formula	case	functional	remark	ε(+1/-1) − E_VBM (orthorhombic Hf₀.₅Zr₀.₅O₂) [eV]	trap depth ε(+1/-1) below the o-Hf₀.₅Zr₀.₅O₂ CBM [eV]	E(+1/-1) − E_V, with E_V of amorphous SiO₂ [eV]	E_CBM(a-SiO₂) − ε(+1/-1) [eV]
H_i near the o-Hf₀.₅Zr₀.₅O₂(100)/a-SiO₂ interface	1.8 Å into the amorphous SiO2 from interface 1, bonded to 1 O at charge +1, bonded to 1 Si at charge -1	hybrid DFT (HSE06)	one site in one model; this method missed its lab check	3.70	1.87	4.22	3.25